With r2SCAN, we obtain for Ti-for-Si substitution at the commensurate tetragonal MoSi2(110)/β-Si3N4(0001) interface (site of lowest segregation energy, one solute atom per 0.53 nm², near-coincidence match of 3:1 surface cells, in-plane rotation 29.9°, misfit accommodated by straining Si3N4 3.1% and 2.8%) (remark: an idealized interface, with no sites tried inside the Si3N4) a r_min(Ti–N) measured from the solute of 2.12 Å, a r_min(Ti–Mo) measured from the solute of 2.60 Å, a r_min(Ti–Si) measured from the solute of 2.63 Å, a Bader charge of solute Ti of 1.40 e, a local magnetic moment of the Ti solute from Hirshfeld analysis of 0.00 μ_B and a V_Vor(Ti solute) of 13.9 Å^3.